Simulation summary

DFT (PBE) run on Na2ZrTe3 (No. 12) finished: computed least direct gap = 0.94 eV